Simulation summary

Co2PdPt5 in I4/mmm was studied in HISS, where its calculated E_g equals 0.00 eV.

ordered GaP0.6Sb0.4 in R3m was studied in HISS, where its calculated lowest direct bandgap equals 0.649 eV.

Cu2CdSiSSe3 in Cm was studied in LDA, where its calculated E_g equals 0.51 eV.

MgTaGe in P4/nmm was studied in MS1, where its density of electronic states g(E) within roughly 0.2 eV on either side of the Fermi level equals 0.379 states/eV per atom.

Within LDA, MnCo2Zn4 in R-3m is found to have a magnetic moment of 0.56 μ_B/atom.

V6SiAs in Pm-3 was studied in GGA-PBEsol, where its E_f equals -0.52 eV per atom.

Within GGA-PBEsol, Ca8CoPt in Fm-3m (remark: doubtful) is found to have a formation energy referenced to the Pm-3m phases of Ca4Co and Ca4Pt of -4.293 meV/atom.

Ba4MgAl in P4/mmm was studied in r²SCAN, where its E_f equals -0.08 eV per atom.

TiSi in P63/mmc was studied in PET-OMAD-S (machine-learned potential) (remark: without LO-TO splitting), where its top zone-centre optical mode equals 444 cm^-1.

Within r²SCAN, BaGaH5 in F-43m is found to have a calculated E_g of 3.11 eV.

GaAlB3N5 in R3m was studied in SevenNet-l3i5 (machine-learned potential), where its minimum optical phonon frequency ω_min at the Γ point (imaginary modes negative) equals 124.5 cm^-1.

Within LDA, Ga2Al2N3As in P3m1 (+3% equibiaxial strain in (0001)) is found to have a density of electronic states g(E) within roughly 0.2 eV on either side of the Fermi level of 0.084 states/eV per atom.